[r²SCAN] monoclinic Cu₂Mn₈Se₉ in Cm, monoclinic: magnetic moment = 0.00 μB per atom
[PBE] tetragonal NaGaSe₂ in I4̄2d, tetragonal: magnetic moment = 0.00 μB per atom